Relaxed structures from a DFT study of O on As's site at the Ga core of the Lomer edge dislocation in GaAs (F-43m)

They can include metastable forms and reference structures, such as a clean host or a free molecule. Learned potentials proposed many of the starting structures, and made any amorphous part.

The defect in the dipole's cell (As279Ga280O, charge +1), relaxed in r2SCAN:
560
Lattice="19.9079 -20.1493 -2.0116 19.9108 20.1493 1.9971 0 0 16.0337" pbc="T T T"
Ga 19.895 -18.012 -0.007
As 21.962 -16.551 -0.008
As 18.04 -16.507 -0.008
Ga 24.42 -12.268 -0.01
Ga 20.431 -12.245 -0.008
Ga 16.54 -12.139 -0.007
Ga 12.629 -11.976 -0.005
As 22.442 -10.806 -0.01
As 26.482 -10.843 -0.011
As 10.615 -10.67 -0.005
As 14.635 -10.674 -0.007
As 18.525 -10.75 -0.007
Ga 8.631 -6.679 -0.005
Ga 12.599 -6.678 -0.007
Ga 16.503 -6.568 -0.008
Ga 20.379 -6.483 -0.01
Ga 24.383 -6.465 -0.011
Ga 28.47 -6.375 -0.011
Ga 32.58 -6.375 -0.012
As 10.615 -5.366 -0.01
As 6.723 -5.229 -0.007
As 14.507 -5.229 -0.008
As 18.368 -5.049 -0.012
As 22.325 -5.029 -0.01
As 26.361 -4.974 -0.011
As 34.688 -4.974 -0.013
As 30.525 -4.853 -0.012
Ga 9.392 -1.252 0.017
Ga 11.838 -1.252 0.017
Ga 5.451 -0.897 -0.032
Ga 15.778 -0.896 -0.036
Ga 1.498 -0.758 -0.004
Ga 19.733 -0.758 -0.011
Ga 23.75 -0.704 -0.01
Ga 37.301 -0.704 -0.015
Ga 27.829 -0.622 -0.011
Ga 33.222 -0.622 -0.013
As 19.524 -19.409 2
Ga 18.278 -15.094 1.998
Ga 22.236 -15.136 2.001
As 20.313 -13.666 1.998
As 24.322 -13.722 1.995
As 16.468 -13.513 1.999
Ga 18.53 -9.359 1.998
Ga 22.454 -9.364 1.997
Ga 26.493 -9.373 2.001
Ga 30.525 -9.395 1.99
Ga 10.615 -9.331 2
Ga 14.626 -9.331 1.999
As 8.606 -8.015 2.001
As 12.623 -8.015 1.999
As 16.578 -7.932 1.999
As 20.472 -7.901 1.997
As 24.459 -7.919 1.998
As 28.512 -7.87 1.994
Ga 10.615 -4.049 2
Ga 6.827 -3.879 2.001
Ga 14.404 -3.879 1.999
Ga 18.195 -3.65 1.997
Ga 22.15 -3.603 1.996
Ga 26.232 -3.521 1.995
Ga 34.819 -3.522 1.993
Ga 30.526 -3.361 1.993
As 8.784 -2.536 2
As 12.447 -2.537 2
As 5.083 -2.249 2.003
As 16.147 -2.248 1.998
As 20.071 -2.159 1.997
As 24.074 -2.121 1.996
As 36.976 -2.121 1.991
As 28.23 -2.023 1.994
As 32.82 -2.023 1.992
Ga 7.427 1.591 2.002
Ga 13.804 1.591 1.998
Ga 3.912 2.076 2.003
Ga 17.32 2.077 1.997
Ga 21.245 2.137 1.996
Ga 25.151 2.204 1.996
Ga 35.9 2.204 1.99
Ga 28.797 2.683 1.994
Ga 32.254 2.683 1.992
As 6.053 3.535 2.002
As 15.179 3.535 1.999
As 19.178 3.598 1.997
As 23.1 3.642 1.996
As 26.78 3.937 1.994
As 34.271 3.938 1.992
O 10.616 4.104 2
As 30.526 4.282 1.993
Ga 8.553 7.777 2
Ga 12.68 7.777 2
Ga 16.721 7.881 1.998
Ga 20.711 7.904 1.996
Ga 24.601 8.01 1.994
Ga 28.512 8.173 1.993
As 10.617 9.252 2
As 14.659 9.306 1.999
As 18.699 9.343 1.997
As 22.616 9.4 1.995
As 26.506 9.475 1.994
Ga 24.638 13.582 1.993
Ga 16.76 13.684 1.998
Ga 20.762 13.666 1.995
As 18.816 15.12 1.996
As 22.773 15.099 1.991
Ga 10.616 4.778 3.705
Ga 19.934 -18.005 4.001
As 22.029 -16.563 4
As 18.064 -16.51 4.001
Ga 24.424 -12.273 4.004
Ga 20.434 -12.245 4.003
Ga 16.541 -12.138 4.004
Ga 12.629 -11.975 4.004
As 26.504 -10.874 3.998
As 22.447 -10.808 4.001
As 10.615 -10.67 4.006
As 14.636 -10.674 4.004
As 18.527 -10.75 4.003
Ga 8.631 -6.679 4.007
Ga 12.599 -6.678 4.005
Ga 16.504 -6.568 4.005
Ga 20.38 -6.483 4.003
Ga 24.383 -6.466 4.003
Ga 28.472 -6.377 4
Ga 32.579 -6.377 3.999
As 10.615 -5.367 4.01
As 6.723 -5.229 4.009
As 14.507 -5.229 4.007
As 18.368 -5.049 4.007
As 22.325 -5.029 4.003
As 26.362 -4.975 4
As 34.688 -4.976 3.998
As 30.525 -4.853 3.999
Ga 9.393 -1.252 3.983
Ga 11.839 -1.252 3.983
Ga 5.452 -0.896 4.037
Ga 15.779 -0.896 4.032
Ga 1.498 -0.758 4.011
Ga 19.733 -0.758 4.004
Ga 23.75 -0.704 4.001
Ga 37.301 -0.704 3.996
Ga 27.829 -0.622 3.999
Ga 33.222 -0.621 3.997
As 3.627 0.678 4.018
As 17.604 0.678 4.011
As 21.615 0.74 4.003
As 25.637 0.817 4.001
As 35.414 0.818 3.996
As 29.283 1.346 3.998
As 31.767 1.346 3.997
Ga 6.379 4.94 4.038
Ga 14.854 4.94 4.035
Ga 18.905 5.013 4.007
Ga 22.863 5.055 4.001
Ga 26.685 5.309 3.999
Ga 34.367 5.309 3.996
Ga 30.526 5.58 3.997
As 8.542 6.262 3.982
As 12.689 6.262 3.981
As 16.818 6.427 4.003
As 20.828 6.483 4.002
As 24.672 6.636 4
As 28.518 6.841 3.999
As 32.533 6.842 3.997
Ga 14.649 10.776 4.01
Ga 18.687 10.785 4.004
Ga 22.612 10.791 4
Ga 26.515 10.817 3.999
As 16.683 12.229 4.006
As 20.669 12.248 4.002
As 24.564 12.218 3.999
As 12.63 12.279 4.005
Ga 18.992 16.547 4.003
Ga 22.947 16.499 4.001
As 21.07 17.99 4.001
As 7.646 0.438 4.085
As 13.585 0.438 4.081
As 10.615 3.162 5.81
As 19.547 -19.404 6.006
Ga 18.286 -15.094 6.006
Ga 22.252 -15.138 6.005
As 20.324 -13.671 6.005
As 24.342 -13.735 6.002
As 16.473 -13.516 6.007
Ga 18.531 -9.359 6.008
Ga 22.457 -9.366 6.007
Ga 26.501 -9.392 6.006
Ga 10.615 -9.33 6.01
Ga 14.626 -9.331 6.009
As 8.606 -8.014 6.013
As 12.623 -8.014 6.012
As 16.578 -7.932 6.01
As 20.474 -7.902 6.009
As 24.466 -7.929 6.005
As 28.513 -7.877 6.003
Ga 10.615 -4.027 6.01
Ga 6.846 -3.865 6.008
Ga 14.386 -3.865 6.007
Ga 18.19 -3.647 6.017
Ga 22.145 -3.6 6.007
Ga 26.23 -3.521 6.004
Ga 34.821 -3.521 6.002
Ga 30.526 -3.361 6.003
As 8.791 -2.505 6.006
As 12.44 -2.506 6.006
As 5.09 -2.248 6.046
As 16.141 -2.248 6.041
As 20.066 -2.156 6.011
As 24.071 -2.12 6.006
As 36.979 -2.12 6.001
As 28.229 -2.023 6.004
As 32.822 -2.023 6.002
Ga 8.188 1.955 5.998
Ga 13.044 1.954 5.995
Ga 4.031 2.095 6.013
Ga 17.202 2.095 6.006
Ga 21.206 2.144 6.005
Ga 25.137 2.206 6.004
Ga 35.915 2.206 5.999
Ga 28.793 2.684 6.002
Ga 32.258 2.684 6.001
As 6.222 3.472 6.011
As 15.01 3.471 6.008
As 19.111 3.586 6.006
As 23.077 3.639 6.005
As 26.772 3.936 6.003
As 34.278 3.936 6
As 30.526 4.281 6.001
Ga 8.592 7.734 6.005
Ga 12.642 7.733 6.004
Ga 16.717 7.876 6.011
Ga 20.708 7.904 6.007
Ga 24.6 8.011 6.005
Ga 28.512 8.174 6.003
As 10.617 9.246 6.004
As 14.637 9.275 6.008
As 18.694 9.341 6.009
As 22.614 9.4 6.005
As 26.505 9.475 6.004
Ga 24.638 13.582 6.006
Ga 16.76 13.683 6.012
Ga 20.762 13.666 6.009
As 18.816 15.12 6.009
As 22.773 15.099 6.01
Ga 10.616 4.635 7.938
Ga 19.944 -18.002 8.009
As 22.039 -16.563 8.008
As 18.069 -16.51 8.009
Ga 24.432 -12.283 8.007
Ga 20.438 -12.248 8.009
Ga 16.543 -12.14 8.011
Ga 12.63 -11.977 8.012
As 26.515 -10.89 8.007
As 18.53 -10.753 8.011
As 22.454 -10.814 8.008
As 10.615 -10.672 8.013
As 14.637 -10.677 8.012
Ga 8.635 -6.671 8.016
Ga 12.596 -6.67 8.014
Ga 16.497 -6.562 8.012
Ga 20.377 -6.481 8.013
Ga 24.383 -6.469 8.008
Ga 28.472 -6.379 8.007
Ga 32.579 -6.38 8.006
As 10.615 -5.353 8.017
As 6.729 -5.22 8.015
As 14.501 -5.22 8.014
As 18.364 -5.047 8.02
As 22.324 -5.03 8.01
As 26.361 -4.976 8.007
As 34.688 -4.977 8.005
As 30.525 -4.855 8.006
Ga 9.399 -1.226 8.009
Ga 11.832 -1.227 8.009
Ga 5.553 -0.81 8.017
Ga 15.678 -0.81 8.012
Ga 1.53 -0.744 8.017
Ga 19.701 -0.744 8.01
Ga 23.736 -0.699 8.008
Ga 37.315 -0.699 8.003
Ga 27.824 -0.62 8.007
Ga 33.227 -0.619 8.005
As 7.76 0.55 8.001
As 13.47 0.55 7.998
As 3.671 0.696 8.018
As 17.56 0.697 8.011
As 21.593 0.745 8.009
As 25.628 0.818 8.009
As 35.424 0.819 8.003
As 29.283 1.346 8.006
As 31.768 1.347 8.005
Ga 6.4 4.918 8.017
Ga 14.833 4.918 8.014
Ga 18.889 5.011 8.011
Ga 22.855 5.055 8.009
Ga 26.681 5.308 8.007
Ga 34.37 5.308 8.005
Ga 30.526 5.579 8.005
As 8.58 6.215 8
As 12.652 6.215 7.998
As 16.798 6.414 8.01
As 20.817 6.478 8.01
As 24.667 6.633 8.008
As 28.517 6.839 8.006
As 32.535 6.84 8.005
Ga 10.617 10.746 8.012
Ga 14.641 10.757 8.015
Ga 18.685 10.783 8.014
Ga 22.611 10.791 8.011
Ga 26.516 10.818 8.01
As 16.676 12.22 8.014
As 20.668 12.247 8.013
As 24.563 12.217 8.011
As 12.629 12.273 8.013
Ga 18.997 16.549 8.014
Ga 22.952 16.502 8.02
As 21.076 17.993 8.015
As 19.547 -19.404 10.013
Ga 18.287 -15.094 10.013
Ga 22.252 -15.139 10.012
As 20.324 -13.671 10.013
As 24.342 -13.736 10.013
As 16.473 -13.517 10.015
Ga 18.528 -9.358 10.013
Ga 22.458 -9.368 10.01
Ga 26.501 -9.393 10.008
Ga 10.615 -9.331 10.016
Ga 14.625 -9.331 10.015
As 8.608 -8.014 10.017
As 12.622 -8.014 10.016
As 16.575 -7.931 10.014
As 20.475 -7.906 10.012
As 24.466 -7.929 10.009
As 28.513 -7.877 10.01
Ga 10.615 -4.013 10.017
Ga 6.846 -3.857 10.018
Ga 14.385 -3.857 10.016
Ga 18.164 -3.62 10.013
Ga 22.136 -3.596 10.011
Ga 26.226 -3.52 10.01
Ga 34.825 -3.52 10.008
Ga 30.526 -3.36 10.009
As 8.788 -2.496 10.017
As 12.443 -2.497 10.017
As 5.123 -2.206 10.019
As 16.108 -2.205 10.014
As 20.053 -2.148 10.013
As 24.064 -2.118 10.012
As 36.986 -2.118 10.007
As 28.226 -2.022 10.01
As 32.824 -2.022 10.008
Ga 8.194 1.921 10.018
Ga 13.037 1.921 10.015
Ga 4.051 2.105 10.02
Ga 17.181 2.105 10.014
Ga 21.196 2.147 10.013
Ga 25.133 2.207 10.012
Ga 35.919 2.207 10.007
Ga 28.793 2.684 10.01
Ga 32.258 2.683 10.009
As 10.615 3.126 10.017
As 6.242 3.47 10.018
As 14.989 3.47 10.015
As 19.101 3.586 10.014
As 23.071 3.638 10.013
As 26.771 3.935 10.011
As 34.28 3.935 10.008
As 30.526 4.28 10.009
Ga 8.607 7.712 10.018
Ga 12.626 7.711 10.017
Ga 16.709 7.866 10.015
Ga 20.704 7.901 10.014
Ga 24.598 8.009 10.012
Ga 28.511 8.172 10.011
As 10.617 9.24 10.017
As 14.626 9.259 10.016
As 18.687 9.334 10.015
As 22.611 9.396 10.013
As 26.504 9.472 10.012
Ga 24.645 13.588 10.012
Ga 16.759 13.68 10.017
Ga 20.765 13.669 10.018
As 18.817 15.12 10.016
As 22.778 15.102 10.024
Ga 19.934 -18.006 12.018
As 22.029 -16.564 12.016
As 18.064 -16.51 12.017
Ga 24.425 -12.274 12.012
Ga 20.433 -12.246 12.015
Ga 16.541 -12.139 12.018
Ga 12.629 -11.977 12.019
As 26.504 -10.874 12.015
As 18.527 -10.751 12.017
As 22.448 -10.809 12.014
As 10.615 -10.671 12.02
As 14.635 -10.676 12.018
Ga 8.635 -6.671 12.019
Ga 12.596 -6.671 12.017
Ga 16.496 -6.562 12.018
Ga 20.376 -6.481 12.011
Ga 24.381 -6.465 12.01
Ga 28.471 -6.376 12.012
Ga 32.579 -6.377 12.011
As 10.615 -5.353 12.017
As 6.729 -5.22 12.02
As 14.501 -5.22 12.018
As 18.363 -5.047 12.007
As 22.322 -5.028 12.013
As 26.36 -4.975 12.013
As 34.689 -4.975 12.011
As 30.525 -4.854 12.012
Ga 9.399 -1.226 12.024
Ga 11.832 -1.227 12.025
Ga 5.553 -0.811 12.022
Ga 15.678 -0.81 12.017
Ga 1.53 -0.744 12.024
Ga 19.701 -0.744 12.017
Ga 23.736 -0.7 12.016
Ga 37.315 -0.699 12.011
Ga 27.824 -0.62 12.014
Ga 33.227 -0.62 12.012
As 7.76 0.549 12.036
As 13.47 0.55 12.033
As 3.671 0.696 12.022
As 17.56 0.696 12.016
As 21.593 0.745 12.016
As 25.628 0.818 12.016
As 35.424 0.819 12.01
As 29.283 1.346 12.014
As 31.768 1.346 12.013
Ga 6.4 4.918 12.02
Ga 14.833 4.917 12.017
Ga 18.889 5.011 12.017
Ga 22.855 5.054 12.017
Ga 26.681 5.307 12.015
Ga 34.37 5.307 12.012
Ga 30.526 5.579 12.014
As 8.58 6.215 12.036
As 12.652 6.215 12.035
As 16.798 6.413 12.02
As 20.817 6.478 12.018
As 24.667 6.632 12.015
As 28.517 6.838 12.015
As 32.535 6.839 12.013
Ga 10.617 10.746 12.023
Ga 14.641 10.756 12.017
Ga 18.684 10.781 12.017
Ga 22.613 10.791 12.015
Ga 26.517 10.818 12.015
As 16.675 12.219 12.018
As 20.666 12.243 12.017
As 24.566 12.218 12.015
As 12.629 12.272 12.02
Ga 22.978 16.529 12.017
Ga 19.006 16.553 12.017
As 21.088 18.002 12.017
Ga 10.616 4.635 12.096
As 19.524 -19.409 14.019
Ga 18.278 -15.094 14.021
Ga 22.236 -15.136 14.016
As 20.313 -13.666 14.02
As 24.322 -13.723 14.019
As 16.468 -13.514 14.023
Ga 18.529 -9.359 14.021
Ga 22.454 -9.364 14.017
Ga 26.492 -9.373 14.011
Ga 30.525 -9.395 14.021
Ga 10.615 -9.33 14.024
Ga 14.625 -9.331 14.021
As 8.607 -8.014 14.022
As 12.623 -8.014 14.02
As 16.577 -7.932 14.02
As 20.471 -7.901 14.018
As 24.458 -7.919 14.015
As 28.512 -7.87 14.017
Ga 10.615 -4.027 14.024
Ga 6.846 -3.865 14.027
Ga 14.386 -3.865 14.025
Ga 18.19 -3.647 14.011
Ga 22.146 -3.601 14.018
Ga 26.23 -3.521 14.017
Ga 34.821 -3.521 14.015
Ga 30.526 -3.361 14.017
As 8.791 -2.505 14.028
As 12.44 -2.506 14.028
As 5.089 -2.248 13.993
As 16.141 -2.248 13.988
As 20.066 -2.156 14.016
As 24.07 -2.12 14.018
As 36.979 -2.12 14.013
As 28.229 -2.023 14.018
As 32.822 -2.023 14.016
Ga 8.187 1.954 14.039
Ga 13.044 1.954 14.036
Ga 4.03 2.095 14.028
Ga 17.201 2.095 14.021
Ga 21.206 2.143 14.021
Ga 25.137 2.205 14.021
Ga 35.915 2.206 14.015
Ga 28.793 2.683 14.018
Ga 32.258 2.683 14.017
As 6.222 3.471 14.026
As 15.01 3.471 14.023
As 19.111 3.586 14.022
As 23.077 3.638 14.021
As 26.772 3.935 14.019
As 34.278 3.935 14.017
As 30.526 4.28 14.018
Ga 8.591 7.733 14.03
Ga 12.642 7.733 14.029
Ga 16.716 7.875 14.019
Ga 20.708 7.903 14.019
Ga 24.6 8.01 14.019
Ga 28.512 8.172 14.018
As 10.616 9.246 14.03
As 14.637 9.274 14.024
As 18.693 9.339 14.021
As 22.614 9.398 14.019
As 26.505 9.473 14.018
Ga 24.645 13.587 14.019
Ga 16.762 13.684 14.019
Ga 20.765 13.668 14.016
As 18.819 15.121 14.018
As 22.778 15.102 14.01
As 10.615 3.161 14.223
As 13.585 0.438 15.949
As 7.645 0.438 15.952
As 3.627 0.678 16.023
As 17.604 0.678 16.016
As 21.615 0.74 16.023
As 25.637 0.816 16.024
As 35.414 0.818 16.018
As 29.283 1.346 16.023
As 31.767 1.346 16.021
Ga 6.379 4.939 16
Ga 14.853 4.939 15.996
Ga 18.905 5.013 16.021
Ga 22.863 5.054 16.025
Ga 26.684 5.308 16.023
Ga 34.367 5.308 16.021
Ga 30.526 5.58 16.022
As 16.818 6.426 16.027
As 20.828 6.482 16.025
As 24.672 6.635 16.023
As 28.518 6.84 16.023
As 32.533 6.841 16.021
Ga 14.65 10.776 16.021
Ga 18.688 10.785 16.024
Ga 22.612 10.791 16.023
Ga 26.516 10.817 16.022
As 16.683 12.229 16.024
As 20.67 12.248 16.023
As 24.564 12.217 16.021
As 12.63 12.279 16.027
Ga 18.996 16.549 16.024
Ga 22.952 16.501 16.014
As 21.076 17.993 16.02
As 8.543 6.262 16.054
As 12.689 6.261 16.053
Ga 10.616 4.777 16.328
